Calculated properties

crystal, space group, system, functional, ΔEf [eV]
Ru3GaAl2, "Cmmm, orthorhombic", "neutral antisite Ga on the Al sublattice, 24-atom supercell, elemental reference states", DFT-PBEsol, 0.6